With DFT (r2SCAN), we obtain for the calcium nickel germanide Ca₃Ni₆Ge₂ [Im-3m] an average Ca Bader charge of 1.26 e, an average Ni Bader charge of -0.44 e and an average Ge Bader charge of -0.48 e.

With r²SCAN+U, we obtain for the calcium nickel oxide Ca₃Ni₂O₇ [Cmc2₁] a current spin polarisation P of 100 %.

Calculations on intermetallic YSc₂Ru₃ [P4/mmm] with DFT (r2SCAN) yield a ħω_p of 6.71 eV, a √⟨v_F²⟩ of 6.37 ×10⁵ m/s, a ρλ of 7.62 ×10⁻¹⁶ Ω m², a smallest principal plasma frequency of 6.26 eV, a ħω_p (max) of 6.92 eV and a ρλ product along the best axis of 7.19 ×10⁻¹⁶ Ω m².

Calculations on intermetallic Ba₂AgZn₃ [Cm] with DFT (r2SCAN) yield a ħω_p of 3.62 eV, a √⟨v_F²⟩ of 4.22 ×10⁵ m/s, a ρλ of 17.3 ×10⁻¹⁶ Ω m², a smallest principal plasma frequency of 3.37 eV, a ħω_p (max) of 3.93 eV and a ρλ product along the best axis of 16.3 ×10⁻¹⁶ Ω m².

With r²SCAN+rVV10, we obtain for the strontium cerium neptunium sulfide Sr₂CeNpS₆ [P2₁/c] a Ce 5d orbital occupancy per atom of 2.2, a Ce 4f orbital occupancy per atom of 1.0, an occupied Ce 4f band centre relative to the VBM of -1.27 eV, a Np 6d orbital occupancy per atom of 2.4, a Np 5f orbital occupancy per atom of 3.9 and an occupied Np 5f band centre relative to the VBM of -0.74 eV.

With r²SCAN+U+rVV10, we obtain for C₂H₁₄Mn₂N₂O₁₀P₂ [P1] a first-order pressure coefficient of the electronic gap of 24.5 meV/GPa, a theoretical volumetric deformation potential of the energy gap of -1.24 eV, a theoretical aV (lowest direct gap) of -0.67 eV, a d(log moment)/d(log volume) of 0.04 and a bulk modulus of 50.4 GPa.

With DFT (r2SCAN), we obtain for intermetallic BaCa₂Au₃ [Cmmm] a σ_abs/V for a small spherical nanoparticle in water at λ = 400–700 nm of 33 μm²/μm³ and a σ_abs/V for a small spherical nanoparticle in water at λ = 700–1350 nm of 7.9 μm²/μm³.

Calculations on Zn3FeO4 [Amm2] with r²SCAN+U yield a Pugh's ratio B/G of 4.58, a longitudinal acoustic velocity of 5.81 km s⁻¹, a S-wave velocity VS of 2.39 km s⁻¹, an average elastic wave velocity vm of 2.71 km s⁻¹, a TD of 352 K and a lower limit of lattice thermal conductivity of 1.1 W/(m K).

Calculations on the strontium chromium titanium oxide Sr₂CrTiO₆ [C2/m] with r²SCAN+U yield an E_f of -3.05 eV/atom.

Calculations on Ba₁₀N₅Cl₄F [R-3m] with r²SCAN+rVV10 yield an in-plane electron effective mass m*ab of 0.61 m_e and a me* along c of 4.8 m_e.

With DFT (r2SCAN), we obtain for intermetallic Sr₃Mg₂Ag₇ [R-3m] a ħω_p of 4.29 eV, a √⟨v_F²⟩ of 5.97 ×10⁵ m/s, a ρλ of 18.1 ×10⁻¹⁶ Ω m², a smallest principal plasma frequency of 3.85 eV, a ħω_p (max) of 5.06 eV and a ρλ product along the best axis of 13.0 ×10⁻¹⁶ Ω m².

Calculations on FePdBr4 [I-4] with r²SCAN+U+rVV10 yield an E_f of -0.53 eV/atom.

Calculations on the indium vanadium fluoride InVF₃ [C2/m] with r²SCAN+U+rVV10 yield an antiferromagnetic transition temperature of 90 K, a mean-field ordering temperature of 303 K, a Weiss temperature of -360 K, a bandwidth of spin-wave excitations of 54 meV and a speed of the fastest magnons of 20 km s⁻¹.

With DFT (r2SCAN), we obtain for the calcium yttrium selenide CaY₃Se₄ [I4/mmm] a Ca-site Vzz of 0.21 ×10²¹ V/m², a Ca-site field-gradient asymmetry parameter of 0.00, a magnitude of CQ(Ca) of 0.210 MHz and a highest nuclear quadrupole resonance frequency of calcium of 0.045 MHz.

Calculations on the yttrium chromium sulfide YCr₂S₄ [Imma] with DFT (r2SCAN) yield a total magnetic moment per atom of 0.00 μB per atom.

With r²SCAN+rVV10, we obtain for Y4Bi2AsSe [P2/m] a stiffness coefficient c46 of 19.0 GPa.